Calculated properties

Within r2SCAN with semicore states, a Ga atom (bonded to 5 O at 1.87 to 2.07 Å) in non-crystalline Ga-Zn oxide of metal composition Ga:Zn = 5:1 (pristine structure from quench run 5) (remark: such values missed their lab check; a learned potential made the glass) is found to have a C_Q(⁷¹Ga) of -12.2 MHz.